Computed values

La2UN2 (P-3m1); HSE06; average volume per atom: 21.5 Å^3/atom
Mg5Ag (P6322); r2SCAN; magnetic moment per atom: 0.00 μB per atom
KReO4 (Cmcm); r2SCAN+rVV10; heat of formation: -2.01 eV per atom [experiment: KReO4 (I41/a): formation enthalpy -1104 kJ/mol, or -1.907 eV/atom (298.15 K)]
MnFe3Al2 (C2/m); r2SCAN; crystal density: 6.03 g cm⁻³; energy relative to the most stable decomposition products: 79 meV/atom; cohesion energy: 4.22 eV per atom; D(EF): 0.65 per eV per atom
WTcCl6 (P-31m); r2SCAN+U+rVV10; crystal density: 4.43 g cm⁻³; energy relative to the most stable decomposition products: 11 meV/atom
Sc6ZnGaO2 (Fm-3m); r2SCAN; heat of formation: -1.59 eV per atom
Li6Mn4Sb5 (I-4); r2SCAN; average volume per atom: 22.7 Å^3/atom
Sr2Mn2SbAs3 (Imm2), transition: Néel; r2SCAN+rVV10 fit to orders; θCW (fit to energies of magnetic configurations): -2301 K; width of the magnon spectrum from mapping the energies of magnetic orders onto a spin model: 162 meV; magnon velocity vm by energy-mapping analysis: 49.9 km/s